First-principles data

[HSE06] oxygen interstitial (O_i) in a-InGaZnO4 quenched at a rate of 3 K/ps, site forming a peroxide in charge state 0, one O bonded to Zn (2.05 Å) and two In (2.24 and 2.26 Å), the other to two In (2.13 and 2.17 Å) (remark: a learned potential made the glass; not checked against measurements, and a related check on crystals missed; one site in one model; includes a lasting rearrangement of the glass): (0/2-) defect level above the top of the valence band = 1.71 eV
[HISS] monoclinic ZrO2 (P21/c), interstitial F, net spin 1 μB at charge 0 and 0 μB at charge -1, in a metastable form at charge 0 (remark: this method missed its lab check): acceptor ionization energy (0/-) = 1.74 eV, (0/-) defect level below the bottom of the conduction band = 4.39 eV